Calculated properties

crystal & symmetry & system & method & remark & result \\
\hline
orthorhombic Cd3 Hg1 S1 Se3 & No. 38 & - & Stillinger-Weber (force field) & - & G$_{VRH}$ 29.62 GPa; E$_{VRH}$ 75.50 GPa; Γ-point frequency of the computational cell's topmost phonon branch 342.8 cm^-1; ΔE$_{mix}$ vs. Amm2 Cd$_4$SSe$_3$ and Amm2 Hg$_4$SSe$_3$ -2.492 meV atom⁻¹; Hill-averaged Poisson ratio 0.274; longitudinal sound velocity v$_l$ (polycrystalline) 3.921 km/s \\
Ir3 Mg2 Sb1 & - & thin film exposing the (10$\bar{1}$0) face, thickness t ≈ 8 Å (ordered-cell indices) & BEEF-vdW & - & average DOS within approximately ±0.2 eV of the Fermi level 0.660 states/eV per atom \\
trigonal Cr1 Na1 Se2 & No. 164 & point defect $\mathrm{Mn_{Cr}}$, 1-in-9 replacement & PBEsol & - & substitutional energy 0.56 eV \\
monoclinic Mo2 V9 & No. 12 & - & PBEsol & - & average DOS within approximately ±0.4 eV of the Fermi level 1.327 states/eV per atom \\
monoclinic S3 Ti1 & No. 11 & point defect $\mathrm{La_{Ti}}$, 1-in-8 replacement & r2SCAN+D3(BJ) & - & length of lattice vector a 5.012 Å; lattice parameter b 3.503 Å; c-axis length 8.986 Å; mean dopant–neighbour distance over the 8 closest atoms 2.879 Å; volume change per atom 6.314 % \\
orthorhombic Cu3 In2 Pd3 & No. 47 & point defect $\mathrm{Ag_{Pd}}$ (site 2 of 3), 1-in-12 replacement & r2SCAN & - & substitutional energy 1.24 eV \\
Rb2NiSb2 & Cmcm & (100) surface, 7.3 Å film & PBEsol & - & computed electronic band gap 0.51 eV \\
Lu2Te3 & R-3 & (11-20) surface, 7.3 Å film & HSE06 & - & ⟨d$_{NN}$⟩ 2.917 Å; distance between the top and bottom atomic planes of the slab 5.597 Å; smallest interatomic separation 2.889 Å \\
monoclinic Cl1 I3 Mo1 O1 & No. 8 & - & vdW-DF3-opt2 & - & computed electronic band gap 0.00 eV \\
Cu3PSSe3 & Cm & Bi substituting for Se (site 1 of 2), 1 in 12 & AM05 & doubtful: it includes the strain energy of another functional's geometry & substitutional energy 1.39 eV \\
SrCa2Ga2 & P4/mbm & K substituting for Sr, 1 in 6 & HSE06 & doubtful & average DOS within approximately ±0.4 eV of the Fermi level 0.485 states/eV per atom \\
(100)-oriented tetragonal Ir1 Si3 U1 surface & No. 107 & 4.1 Å thick & PBEsol+SOC & - & net spin moment 0.31 Bohr magnetons per atom \\
(100)-oriented tetragonal Ni2 Sn1 Zr2 surface & No. 136 & 7.0 Å thick & HSE06 & - & average DOS within approximately ±0.2 eV of the Fermi level 0.562 states/eV per atom \\
tetragonal K2 Li2 Se1 Te1 & No. 99 & point defect $\mathrm{V_{Se}}^{×}$, 48-atom supercell, elemental reference states & rev-vdW-DF2 & doubtful: it includes the strain energy of another functional's geometry & energy of formation 4.48 eV \\
monoclinic Co4 Nb3 P4 Ta1 & No. 6 & - & PBEsol & - & computed electronic band gap 0.00 eV \\
Ga3 Y1 Zn1 & - & thin film exposing the (100) face, t ≈ 8 Å, outermost Ga atoms replaced with In & r2SCAN & - & work function Φ 4.04 eV \\
rhombohedral N1 P2 W3 & No. 155 & - & r2SCAN & - & computed electronic band gap 0.00 eV \\
Hf4SeS & Amm2 & - & r2SCAN & - & length of lattice vector a 11.99 Å; lattice parameter b 3.406 Å; c-axis length 5.911 Å; density ρ 11.35 g/cc; ⟨d$_{NN}$⟩ 2.691 Å; mean interatomic distance between selenium and its 6 nearest neighbouring atoms 2.741 Å \\
(010)-oriented monoclinic N5 O1 Zr6 surface & No. 12 & 4.8 Å thick & MACE-MPA-0 (machine-learned potential) & - & surface formation energy 2.64 J/m2 \\
Cs2BiF6 & Fm-3m & - & SevenNet-0 (machine-learned potential) & - & formation energy from the elements -2.47 eV atom⁻¹ \\
(010)-oriented orthorhombic In4 La1 Pd2 Y1 surface & No. 38 & 11.4 Å thick & r2SCAN & - & ⟨d$_{NN}$⟩ 2.818 Å; distance between the top and bottom atomic planes of the slab 9.447 Å; smallest interatomic separation 2.718 Å \\
tetragonal Au2 In1 Pd1 & No. 123 & point defect $\mathrm{V_{In}}^{×}$, calculated in a cell of 32 atoms & MVS & - & average DOS within approximately ±0.4 eV of the Fermi level 0.336 states/eV per atom \\
SrLaTi2O6 & I-42m & neutral O vacancy (4-fold site), 40-atom cell, from the pure elements & PBEsol & - & energy of formation 6.08 eV \\
orthorhombic Cd1 Cl4 Na2 & No. 65 & - & SCAN+rVV10 & - & formation energy from the elements -1.81 eV atom⁻¹ \\
beta-Y2Si2O7 & C2/m & Sn substituting for Si, 1 in 6 & GW (G₀W₀@HSE06) & - & computed maximum gap around the Fermi energy 7.209 eV; computed HOMO-LUMO gap 7.209 eV \\
YAlN2 & P4/mmm & - & TPSS & doubtful: it includes the strain energy of another functional's geometry & ΔE$_{mix}$ vs. Fm$\bar{3}$m YN and Fm$\bar{3}$m AlN 476.6 meV atom⁻¹ \\
(001)-oriented monoclinic C3 Nb2 Zr2 surface & No. 12 & 16.0 Å thick & PBEsol & - & work function Φ 3.62 eV \\
monoclinic Al3 In1 Mg2 O8 & No. 12 & point defect $\mathrm{Co_{Al}}$ (4-fold site), 1-in-6 replacement & PBEsol+SOC & - & total magnetization of the cell 3.998 Bohr magnetons; maximum local spin moment 2.844 Bohr magnetons; maximum absolute site-resolved orbital moment m$_{orb}$ 0.101 Bohr magnetons \\
(110)-oriented monoclinic Bi1 Ga2 In6 surface & No. 12 & 8.5 Å thick & r2SCAN & - & work function Φ 3.80 eV \\
(101)-oriented tetragonal F1 Se1 Y1 surface & No. 129 & 10.1 Å thick & HSEsol & - & computed lowest direct band-gap energy E$_{dir}$ 2.567 eV \\
BaPd2GaSb & P4/nmm & (100) surface, 6.9 Å film & PBEsol & - & work function Φ 3.49 eV \\
YSc2CuAl3Ge2 & Amm2 & - & PBEsol & - & atomic volume 17.7 Å³ per atom \\